Simulation summary

Ca-Au-In compound Ca3Au3In [Cmcm], (001)-oriented surface by r2SCAN => surface energy σ 0.74 J/m^2
sodium yttrium oxide (NaYO2) [R-3m], (10-17)-oriented surface by r2SCAN => surface energy σ 0.90 J/m^2
La-Ga compound La13Ga2 [P-1], (11-2)-oriented surface by r2SCAN => surface energy σ 0.70 J/m^2
Cu7Au [Fm-3m], (110) surface by r²SCAN+rVV10 => surface energy σ 1.96 J/m^2
La-Pd-Al compound LaPd2Al2 [P4/nmm], (103)-oriented surface by r²SCAN+rVV10 => surface energy σ 1.42 J/m^2
ZrNbN [P4/nmm], (210) surface by r2SCAN => surface energy σ 2.19 J/m^2
copper chromium oxide (CuCr2O4) [I4_1/amd], (110)-oriented surface by r²SCAN+rVV10 => surface energy σ 1.73 J/m^2
Ra-Cu compound RaCu [P6_3/mmc], (0001)-oriented surface by r²SCAN+rVV10 => surface energy σ 0.29 J/m^2
molybdenum silicide (Mo2Si) [I4/mcm], (111)-oriented surface by r2SCAN => surface energy σ 2.59 J/m^2
Ruddlesden–Popper Ta2SrLi2O7(101) surface [I4/mmm] by r2SCAN => surface energy σ 1.18 J/m^2
cesium indium arsenide (Cs3InAs2) [Ibam], (010)-oriented surface by r²SCAN+rVV10 => surface energy σ 0.19 J/m^2
lanthanum platinum germanide (LaPt5Ge2) [Immm], (100)-oriented surface by r2SCAN => surface energy σ 1.19 J/m^2
BiSb15Br48(10-1) surface [Cm] by r²SCAN+rVV10 => surface energy σ 0.21 J/m^2
Fe6Ga [R-3m], (01-12) surface by r2SCAN => surface energy σ 2.36 J/m^2
Y-Ag-Ga compound Y3AgGa3 [C2/m], (100)-oriented surface by r2SCAN => surface energy σ 1.23 J/m^2
calcium aluminum phosphide (CaAl2P2) [P6_3/mmc], (10-10)-oriented surface by r2SCAN => surface energy σ 0.87 J/m^2
Ni2GeO4 [Fd-3m], (310) surface by r²SCAN+U => surface energy σ 1.95 J/m^2
SrZnO2 [P3121], (10-10) surface by r2SCAN => surface energy σ 1.13 J/m^2
AuSbTe(010) surface [C2/c] by r²SCAN+rVV10 => surface energy σ 0.41 J/m^2
samarium gallium oxide (Sm3GaO6) [Cmc2_1], (221)-oriented surface by r2SCAN (remark: may be polar) => surface energy σ 1.21 J/m^2
Nb-Sn compound NbSn2 [P6_222], (10-12)-oriented surface by r2SCAN => surface energy σ 1.20 J/m^2
Mg-Pt-Cu compound Mg2PtCu3 [R-3m], (01-12)-oriented surface by r2SCAN => surface energy σ 1.50 J/m^2
zirconium aluminum nitride (Zr4AlN2) [Cmcm], (023)-oriented surface by PBEsol => surface energy σ 1.98 J/m^2
silver tin antimonide (AgSn2Sb3) [Cc], (22-1)-oriented surface by r²SCAN+rVV10 => surface energy σ 0.56 J/m^2